DFT results

At the LDA level, Mo substituting for Mn in Mn2Al2PbGe [P4mm] (25% Mo) shows an electronic DOS in a window of about ±0.4 eV centered on the Fermi energy of 0.617 states/eV per atom, a degree of spin polarisation around EF of -15.99 %, a M_tot per cell of 6.87 μ_B and a largest local magnetic moment (spin contribution) of 2.218 μ_B.
At the PBE level, TiSi [Cmmm, no. 65] (at a (010) biaxial strain of +0.8%) shows an electronic DOS in a window of about ±0.4 eV centered on the Fermi energy of 0.589 states/eV per atom.
According to PBE+D3(BJ), a neutral Te-on-In antisite defect in InSbTe3 [R3m, no. 160] (35-atom supercell) (remark: doubtful) has an electronic DOS in a window of about ±0.4 eV centered on the Fermi energy of 0.285 states/eV per atom.
At the r²SCAN level, Pb substituting for Ga (2-fold site) in PdGa5 [I4/mcm] (1 in 20) shows an electronic DOS in a window of about ±0.4 eV centered on the Fermi energy of 0.234 states/eV per atom.
At the MS2 level, the neutral Hf vacancy in hexagonal HfB2 (24-atom supercell) shows an electronic DOS in a window of about ±0.4 eV centered on the Fermi energy of 0.155 states/eV per atom.
According to r²SCAN, Rh substituting for Cr in AuCr2GaO4 [C2/m] (under -1% of biaxial strain in the (001) plane (on the ordered crystal's own axes), 12.5% Rh) (remark: not the ground state) has an electronic DOS in a window of about ±0.4 eV centered on the Fermi energy of 0.122 states/eV per atom, a degree of spin polarisation around EF of 16.74 %, a M_tot per cell of 20.5 μ_B and a largest local magnetic moment (spin contribution) of 2.361 μ_B.
According to r²SCAN, an O substitutional on B (site 3 of 3) in omega-WB2 (site fraction 1/32) has an electronic DOS in a window of about ±0.4 eV centered on the Fermi energy of 0.294 states/eV per atom.
At the revTPSS level, the neutral In vacancy in Al5In [C2/m, no. 12] (36-atom supercell) shows an electronic DOS in a window of about ±0.4 eV centered on the Fermi energy of 0.425 states/eV per atom.